First-principles data

Ge substituting for Te in TeO3 in R-3c (1 in 8) was studied in vdW-DF2, where its total spin moment per cell equals 2 μ_B and its highest spin magnetic moment among all atomic sites equals 0.227 μ_B.
Within HISS, a neutral Al vacancy (10-fold site) in tetragonal LaFe$_{4}$Al$_{8}$ in I4/mmm (26-atom cell) (remark: doubtful) is found to have a total spin moment per cell of 20.59 μ_B.
Mn incorporated on the In sublattice in wurtzite InN (4.17% Mn) was studied in r2SCAN+rVV10 (remark: doubtful: the moment doesn't fit the electron count, so bands are partly filled on this k-mesh), where its total spin moment per cell equals 3.75 μ_B and its highest spin magnetic moment among all atomic sites equals 3.238 μ_B.
Within r2SCAN+D3(BJ), Sb incorporated on the Mg sublattice (next to 3 Se and 1 Te) in monoclinic Mg$_{2}$Cd$_{4}$Se$_{3}$Te$_{3}$ in Cm (1 in 6) is found to have a total spin moment per cell of 1 μ_B and a highest spin magnetic moment among all atomic sites of 0.389 μ_B.
Within r2SCAN+rVV10, Mg incorporated on the Fe sublattice in cubic Fr$_{2}$NaFeCl$_{6}$ in Fm$\bar{3}$m (1 in 4) is found to have a total spin moment per cell of 14.02 μ_B and a highest spin magnetic moment among all atomic sites of 3.987 μ_B.
Within PBEsol, Mg incorporated on the Zr sublattice in tetragonal BaZrO$_{3}$ in I4/mcm (1 in 8) (remark: doubtful: the moment doesn't fit the electron count, so bands are partly filled on this k-mesh) is found to have a total spin moment per cell of 1.468 μ_B and a highest spin magnetic moment among all atomic sites of 0.146 μ_B.
Pd incorporated on the Al sublattice (site 2 of 3) in orthorhombic Al$_{4}$CO$_{4}$ in Cmc2$_{1}$ (1 in 24) was studied in PBEsol, where its total spin moment per cell equals 1 μ_B and its highest spin magnetic moment among all atomic sites equals 0.485 μ_B.
A neutral Fe vacancy in monoclinic RbFeSe$_{2}$ in C2/c (32-atom cell) was studied in LDA, where its total spin moment per cell equals 2.002 μ_B and its highest spin magnetic moment among all atomic sites equals 3.198 μ_B.
A neutral H interstitial defect in B-Ta$_{2}$O$_{5}$ (28-atom cell) was studied in SCAN, where its total spin moment per cell equals 1 μ_B and its highest spin magnetic moment among all atomic sites equals 0.375 μ_B.
Br incorporated on the O sublattice (site 3 of 3) in double perovskite MgLa$_{2}$TiO$_{6}$ (1 in 24) was studied in SCAN+rVV10 (remark: doubtful), where its total spin moment per cell equals 0.241 μ_B and its highest spin magnetic moment among all atomic sites equals 0.292 μ_B.
Sb substituting for Sn in Mg4HfSnO8 in F-43m (1 in 4) was studied in r2SCAN, where its total spin moment per cell equals 1 μ_B and its highest spin magnetic moment among all atomic sites equals 0.144 μ_B.
Within PBEsol, Ag incorporated on the Y sublattice in A-type Y$_{2}$O$_{3}$ in P$\bar{3}$m1 (1 in 12) is found to have a total spin moment per cell of 2 μ_B and a highest spin magnetic moment among all atomic sites of 0.587 μ_B.